First-principles data

a shorted capacitor of monoclinic (P21/c) Hf0.5Zr0.5O2 (001) between RuAl(110) electrodes (8 cation planes thick, ordered alloy, clamped to the polar phase's lattice, twofold axis a along the polar phase's long axis, CsCl-type RuAl strained to fit the film, abrupt single-domain model) was studied in r²SCAN+rVV10 (remark: not checked against measurements), where its magnitude of the normal component of the electric field within the film equals 0.0 MV/cm. A surface O atom (bonded to Hf, and to Si of the adsorbate; accepting an H bond from O; 1.2 Å below the adsorbate-free surface's top heavy atom) beside intact adsorbed SiCl2 on am-HfO2 with a surface OH concentration of 6.7 per nm² (areal coverage of 0.84 per square nanometer) was studied in r²SCAN on r²SCAN+rVV10 geometries (remark: one small patch, and a learned potential made the glass; a bond of the surface opens), where its Bader atomic charge q(O) in the electronic ground state equals -1.48 e and its final-state Bader charge of O, including the core-hole charge equals -0.88 e. Within r²SCAN+rVV10, hexagonal BN (P63/mmc) (layered hexagonal phase, uniaxial tensile stress along [2-1-10], transverse stresses relaxed) is found to have a true tensile stress σ at ε = 1% of 8.63 GPa, a true tensile stress σ at ε = 2.5% of 20.8 GPa, a true tensile stress σ at ε = 5% of 39.1 GPa, a true tensile stress σ at ε = 7.5% of 54.8 GPa, a true tensile stress σ at ε = 10% of 68.3 GPa and a true tensile stress σ at ε = 12.5% of 80.0 GPa. Adsorbed atomic S on the (110) surface of Mo (Im-3m) (unreconstructed, with the step along [1-11], on the vicinal (5 4 -1) surface with terraces 11.5 Å wide, one S per 8.1 Å of step, with S at the step, bonded to 2 Mo of the step's edge and 1 Mo of the terrace) was studied in r²SCAN+rVV10 on rescaled PBEsol geometries (remark: not checked against measurements), where its ΔE vs. lowest-energy terrace site equals 0.14 eV. The removal of one surface atom as NH3(g) on GaN(10-10) terminated with one F per top Ga and one H per top N, after adsorption of 2.0 HF per nm² (lateral cell area of 0.99 nm²) was studied in rev-vdW-DF2//r²SCAN+rVV10 (remark: not checked against measurements; an upper bound), where its removal energy at the easiest site found, with any ligands taken from the surface equals 2.56 eV. Within r²SCAN on r²SCAN+rVV10 geometries, the reaction Si-O + HBr → Si-Br + H-O of one molecule with one Si-O bond in non-crystalline Hf2Si2O5N2 (single representative site, bond length 1.59 Å, bond angle 129° at the leaving O, nearest neighbors 4 O for the attacked Si and 1 Si and 1 Hf for the leaving O) (remark: the same calculation in r2SCAN+rVV10 missed its lab check on reaction energies; a learned potential made the glass; other bonds change too; the search is unsure in glasses with a metal; the molecule splits at another bond first; the attacked bond doesn't fully break) is found to have an overall reaction energy from the free gas molecule and guest-free glass to the product (negative if downhill) of 1.18 eV. Within DFT (PBEsol), diffusion of the pair of substitutional S and a vacancy on Si sites in bulk fluorite CoSi2 (remark: not checked against measurements) is found to have an activation barrier for migration of 1.86 eV. An O atom (bonded to 1 In, 1 Ga and 1 Zn; 3.67 Å from the defect) at interstitial H (charge -1; as a hydroxyl; nearest metals Zn at 2.5 Å, Zn at 2.6 Å, Ga at 2.7 Å, In at 2.9 Å and Zn at 3.0 Å) in amorphous oxide with a metal composition of In:Ga:Zn = 1:1:2 was studied in DFT (r2SCAN) (remark: not checked against measurements; a learned potential made the glass; metals trap two of the electrons, and in HSE06 such forms are almost never as stable as charge +1; includes a lasting rearrangement of the glass; without the cell's charged background, about 0.2 eV higher per unit of positive charge; with the core hole its sign may differ), where its initial-state O 1s binding energy relative to the average for oxygen in the defect-free film equals 0.35 eV and its initial-state chemical shift of the O 1s XPS binding energy from the same atom's defect-free value equals 0.12 eV. Al(C2H5)3 adsorbed on Al/Co-terminated CoAl(110) precovered with 4.4 Cl per nm² (0.91 nm² cell) was studied in RPBE//rev-vdW-DF2 (remark: the same calculation in rev-vdW-DF2 missed its lab check on clean surfaces; the layer rearranges into a higher form than its reference, and a lower one may exist; an adsorbed state may be short-lived; it may split as it lands), where its adsorbate binding energy (negative = attractive) equals 0.90 eV and its ΔΔE_ads vs. clean surface (positive = weaker binding) equals 1.14 eV. Within DFT (r2SCAN), Cl diffusion along the coincidence interface of Cu(001) with TiN(001) (near-coincidence 13:9 cell, rotated through 33.7°, TiN layer under 1.5% and 1.5% in-plane strain) (remark: this method missed its lab check; an idealized interface; may depend on the cell's width) is found to have an Em(Cl_i) along [110], interstitial or interstitialcy of 1.23 eV and an Em(Cl_i) along [-110], interstitial or interstitialcy of 1.23 eV. Within r²SCAN+rVV10, the reaction O-Zr(NMe2)3* + NH2 → O-Zr(NMe2)2(NMeCH2)* + NH3 (hydrogen abstraction by a radical; following O-H* + Zr(NMe2)4 → O-Zr(NMe2)3* + HNMe2; the grafted Zr is bonded to one O and one OH of the surface) on α-cristobalite SiO2(101) terminated by 4.9 non-geminal single silanol groups per nm² (1.63 nm² slab cell) (remark: not checked against measurements; the starting surface has a lower form) is found to have a ΔE_ads before reaction (negative if bound) of -0.12 eV, a reaction energy from separated reactants to separated products of -1.00 eV, an E(adsorbed products) − E(separated reactants), before desorption of -1.14 eV and an energy required to desorb the gaseous product of 0.15 eV. C2H5NO2 binding to [Hf(C2H5NO2)(OH)2(H2O)3]²⁺ in water (giving [Hf(C2H4NO2)(C2H5NO2)(OH)(H2O)3]²⁺ + H2O) (ligand, in any protonation state: glycinate) was studied in ωB97M-V/SMD//B3LYP-D4 with no outer waters (remark: not checked against measurements, and ωB97M-V/SMD's mean absolute error on binding constants is 9.3 log units), where its decimal logarithm of the equilibrium constant K at 25 °C equals 3.7 and its standard Gibbs free energy change for the reaction at 25 °C equals -21.2 kJ mol⁻¹. Within LAK on r²SCAN geometries, an O atom (bonded to 1 Ga and 2 Zn at 1.83 to 1.94 Å) in amorphous oxide of Ga and Zn in the atomic ratio 1:2 (sample 7, generated by quenching, no defect introduced) (remark: such values missed their lab check; a learned potential made the glass) is found to have a ¹⁷O quadrupolar coupling constant C_Q of 5.27 MHz. Within r²SCAN on HSE06 geometries, the Ge-C pair (Ge_C–C_i) in cubic diamond (C) (charge -1, spin 1/2, about Cs symmetry, nucleus: C with 3 C at 1.33 to 1.44 Å and 1 Ge at 2.08 Å, part of the defect, 1.33 Å from the atom with the most spin) is found to have a Voronoi atomic spin population ρ of -0.004 electrons. An O atom (bonded to 4 In; 3.72 Å from the defect) at two interstitial H from a split H2 (charge 0; as one H on metal and a hydroxyl; the metals nearest to either H are Zn at 1.6 Å, Zn at 1.7 Å, In at 2.6 Å, Zn at 2.6 Å and In at 2.6 Å) in amorphous oxide of In and Zn in the atomic ratio 2:1 was studied in DFT (r2SCAN) (remark: such values missed their lab check; a learned potential made the glass), where its ¹⁷O quadrupolar coupling constant C_Q equals -1.44 MHz and its EFG tensor asymmetry equals 0.28. the gas-phase ligand exchange TaCp(CO)4 + AlH3 → TaH(CO)4 + AlH2Cp was studied in PW6B95-D3(BJ)//ωB97X-D3(BJ) (remark: not checked against measurements), where its reaction enthalpy ΔHr (298 K) equals 227.5 kJ mol⁻¹. Within DD-PBE0 on HSE06 geometries, the Ta-Zn pair (Ta_Sn–Zn_Sn) in rutile SnO2 (P42/mnm) (charge +1, spin 1, about C1 symmetry, nucleus: Sn with 6 O at 2.03 to 2.07 Å, 4.7 Å from the atom with the most spin) (remark: the isotropic part lacks core polarization) is found to have an isotropic ¹¹⁹Sn hyperfine coupling constant A_iso of 11.4 MHz and an A_dip(¹¹⁹Sn) (A∥ = A_iso + 2A_dip) of 0.19 MHz. A Hf atom (bonded to 5 O at 2.00 to 2.07 Å; 2.7 Å from the defect's centre; 2.1 Å into the amorphous HfO2 from the SiO2/HfO2 interface nearest the channel's lower face) at interstitial H (charge +1; 2.4 Å into the amorphous HfO2 from the SiO2/HfO2 interface nearest the channel's lower face) in a stack of HfO2/SiO2 gate stack on Si(110) was studied in hybrid DFT (HSE06) (remark: one small model of the interface), where its ground-state Hf partial charge from intrinsic atomic orbitals equals 1.61 e. A Hg atom occupying a Si lattice site in β-Si3N4 (P63/m) (charge -3, spin 1/2, about Cs symmetry, nucleus: N with 3 Si at 1.74 to 1.75 Å, 3.33 Å from the atom with the most spin, mean of 2 alike) was studied in hybrid DFT (HSE06) (remark: this charge is never the stable one), where its isotropic hyperfine parameter A_iso of ¹⁴N equals 3.53 MHz, its ¹⁴N anisotropic hyperfine constant b (A∥ = a + 2b) equals 0.94 MHz, its ¹⁴N NQCC equals -2.44 MHz, its asymmetry parameter of the electric-field-gradient (EFG) tensor equals 0.05, its Voronoi atomic spin population ρ equals 0.028 electrons and its net s-electron spin within the atom's projector augmented-wave sphere equals 0.001 electrons. gaseous SiF2ClBr (name: bromochlorodifluorosilane) was studied in binary-encounter-Bethe (BEB) theory on G0W0 levels//ωB97X-D3(BJ) (remark: not checked against measurements), where its total electron-impact ionization cross section at 100 eV equals 11.1 Å², its total electron-impact ionization cross section at 200 eV equals 9.06 Å², its total electron-impact ionization cross section at 500 eV equals 5.46 Å² and its total electron-impact ionization cross section at 1000 eV equals 3.35 Å². Within r²SCAN+rVV10, the reaction Si-Si + HCl → Si-Cl + H-Si of one molecule with one Si-Si bond in amorphous SiO_x (x = 1.5) in a supercell of composition Si44O66 (at one 2.38 Å bond picked for a low transition state, with the attacked Si bonded to 3 O and 1 Si, and the leaving Si to 2 O and 2 Si at angles of 108°, 108° and 115° to the bond, in the product) (remark: the glass is a bond-switching model) is found to have a Si(attacked)–Si(leaving) distance of 3.52 Å, a distance of the molecule's chlorine atom from the attacked silicon atom of 2.05 Å, a separation of the migrating hydrogen from the molecule-derived chlorine of 2.74 Å and a distance d(Si–H) between the leaving and transferred atoms of 1.46 Å. Within r²SCAN on r²SCAN+rVV10 geometries, an unsupported (100) thin film of β-phase (C2/m) Ga2O3 with a thickness of 6 cation layers (indexed on a 12.2 × 3.0 × 5.8 Å cell, 2×1 cell, bare, doped with 2 N for O and 1 O vacancy per 35 Å² cell, dopants in the second cation layer) (remark: not checked against measurements) is found to have a reaction energy for N doping by NH3 with H2O given off of 2.655 eV per N and a vacuum-level step change ΔΔE_vac (doped minus undoped, dopant side minus opposite side) of -1.20 eV. Within LAK ΔSCF on r²SCAN geometries, a Ga atom (with a share of the trapped electrons; neighbours O at 1.84, 1.91 and 1.94 Å; nearest metal Ga at 2.40 Å; 3.2 Å from the defect) at interstitial H (charge -1; as a hydroxyl; nearest metals Ga at 2.5 Å, Ga at 2.8 Å, Ga at 2.8 Å, Ga at 2.8 Å and Zn at 3.2 Å) in amorphous Ga-Zn oxide (Ga:Zn = 5:1) (remark: not checked against measurements; a learned potential made the glass; metals trap two of the electrons; without the cell's charged background, about 0.2 eV higher per unit of positive charge) is found to have a Ga 2p BE shift vs. mean Ga BE of the defect-free film of -0.48 eV. Within DFT (r2SCAN), He trapped at a vacancy of Al in Ni3Al (Pm-3m) (He next to 12 Ni) (remark: run without spin, though r2SCAN would give the crystal moments; rough, from a coarse k-mesh) is found to have a relaxation volume ΔV_rel of -0.7 Å³.